Calculated properties

compound	space group	case	theory	remark	result
hexagonal GaN	-	substitutional In impurity at the Ga site neighboring a vacant N site, energetically preferred configuration in each charge state	r2SCAN	one charge would lose its carrier to a band; not checked against measurements	(+1/0) thermodynamic transition level above the valence band edge 2.41 eV; ∂(ε(+1/0) − E_VBM)/∂P -3 meV/GPa; pressure dependence of the (+1/0) level depth below E_C, d(E_C − E_T)/dP 38 meV/GPa
amorphous InGaZnO4 with 6.9 OH/nm²	-	band of the C-C stretch of CH3 bonded to C (mixed with the O-C stretch of CH2 bonded to C and O; the higher in wavenumber of 2 such; one mode per cell) at the reacting site after the step O-H* + Si(OEt)4 → O-Si(OEt)3* + EtOH, 1.2 nm² supercell	PBEsol	not checked against measurements; one small patch, and a learned potential made the glass; the product may have lower forms	absolute IR intensity A per cell (E-field perpendicular to the surface) 4.7 km/mol
α-quartz SiO2	P3221	Tc on Si's site, net spin 3 μB at charge 0 and 4 μB at charge -1	HSE06	such values missed their lab check	0 K emission peak width (FWHM) for capture of a CBM electron by the 0 charge state 0.57 eV; emission FWHM at 0 K for hole capture in charge state -1 0.62 eV
zinc-blende InSb	F-43m	Se on Sb's site	DD-RSH-CAM	a further charge may be stable; this method missed its lab check	highest stable charge q 1 e; lower end of the stable charge-state range 0.00 e